Calculated properties

When the (210) surface of Cd2Ge2As3N (space group C2) is calculated with DFT-r2SCAN, the specific surface energy is 0.64 J/m^2.

When cubic BeSe(111)B covered by cubic HfO₂(111), coincidence cell 3 is calculated with r2SCAN+rVV10, the ideal work of separation is 1.48 J/m^2, the shortest interfacial contact distance is 1.47 Å and the dipole potential step across the interface is -0.278 eV.

When cubic AlAs(110) covered by fluorite ThO₂(110) is calculated with r2SCAN+rVV10, the ideal work of separation is 1.84 J/m^2, the shortest interfacial contact distance is 1.80 Å and the dipole potential step across the interface is -3.18 eV.

We ran r2SCAN+rVV10 on R-3m PtCoO2(0001) on Pm-3n V3Sn(110) and found that its ideal work of separation is 7.47 J/m^2, its shortest interfacial contact distance is 2.44 Å and its Φ(PtCoO₂) − Φ(V₃Sn) is 1.41 eV.

When Pm-3m Ca3SnO(110) on Pm-3m Ca3BiN(110) is calculated with r2SCAN+rVV10 with HSE06 band edges, the valence band offset of Ca₃SnO with respect to Ca₃BiN is 0.361 eV and the conduction band offset of Ca₃SnO with respect to Ca₃BiN is -0.107 eV.

When the hexagonal MoS₂(0001)/hexagonal CdSe(101̄0) heterojunction is calculated with r2SCAN+rVV10 with HSE06 band edges, the valence band offset of MoS₂ with respect to CdSe is 0.370 eV and the conduction band offset of MoS₂ with respect to CdSe is 0.359 eV.

When hexagonal Mg(101̄1) covered by orthorhombic V₆Si₅(010) is calculated with r2SCAN+rVV10, the ideal work of separation is 2.34 J/m^2, the shortest interfacial contact distance is 2.65 Å and the Φ(V₆Si₅) − Φ(Mg) is 0.927 eV.

We ran r2SCAN+rVV10 on fcc Cu(100) covered by orthorhombic HfSi₂(010) and found that its ideal work of separation is 4.26 J/m^2, its shortest interfacial contact distance is 2.38 Å and its Φ(HfSi₂) − Φ(Cu) is -0.155 eV.

When monoclinic HfSe₃(101) covered by stannite Cu₂CdSnTe₄(101) is calculated with r2SCAN+rVV10, the ideal work of separation is 0.394 J/m^2 and the shortest interfacial contact distance is 2.57 Å.

When hexagonal Ru(0001) covered by orthorhombic Ta₅B₆(010) is calculated with r2SCAN+rVV10, the shortest interfacial contact distance is 2.08 Å.

We ran r2SCAN+rVV10 on tetragonal CuAlS₂(110) covered by bcc Na(110) (remark: this method failed a lab check: work of separation) and found that its ideal work of separation is 0.844 J/m^2.

When cubic CdS(100) covered by tetragonal SrTiN₂(001) is calculated with r2SCAN+rVV10, the ideal work of separation is 0.888 J/m^2, the shortest interfacial contact distance is 2.23 Å and the dipole potential step across the interface is -2.24 eV.